compound  symmetry  case  functional  result  measured
Tl$_{3}$VSe$_{4}$  #217  -  HSE06 hybrid DFT  calculated min. direct gap 2.470 eV  -
Ba$_{3}$Zn$_{3}$AsP$_{2}$H$_{3}$  #146  -  r2SCAN+D3(BJ)  average ε$_{∞}$ 8.951; long-wavelength refractive index n$_{∞}$ averaged over polarisation directions 2.992  -
rock-salt InN  Fm-3m  -3% uniaxial strain along [110]  HSE06 hybrid DFT  ρ 8.705 g/cm^3; average nearest-neighbour interatomic distance 2.288 Å; minimum distance from In to its nearest neighbors 2.288 Å; maximum distance from In to its first-shell neighbors 2.349 Å; mean transverse strain ε$_{trans}$ 0.768 %  unstrained InN (P63mc): density = 6.88 g/cm³
YCoSi$_{2}$  #63  -  r2SCAN meta-GGA  volume 16.0 Å³/atom  -